Simulation summary

formula	symmetry	system	theory	magnetic moment of Ca [μB]	relaxation volume [Å³]	shortest Ca-N distance [Å]
Ti2N	P42/mnm, tetragonal	Ca incorporated on the Ti sublattice (CaTi)	DFT-r2SCAN	0	9.0	2.20